DFT results

rhombohedral CsIBr₂ in R3̄m, #166 by rev-vdW-DF2 -> electron effective mass 0.73 electron masses
tetragonal Sr₅Se₄Te in I4/m, #87 by BEEF-vdW (remark: doubtful) -> electron effective mass 0.40 electron masses
monoclinic Sc₂In₂Al₂GaN₇ in Cm, #8 by PBEsol -> electron effective mass 1.01 electron masses
Pb₂SSe, 2D slab by GLLB-SC -> electron effective mass 0.18 electron masses
orthorhombic InAl₂Ga₂Sb₅ in Imm2, #44 by PBEsol -> electron effective mass 0.03 electron masses
U2S3OCl4 in R3m by r²SCAN+D3(BJ) (remark: doubtful) -> electron effective mass 5.24 electron masses
orthorhombic Mg₅ZnGeO₈ in Immm, #71 by PBEsol -> electron effective mass 0.33 electron masses
trigonal InGeTe₃ in P3̄1m, #162, 2D slab, 2 ML by r2SCAN (remark: doubtful) -> electron effective mass 0.34 electron masses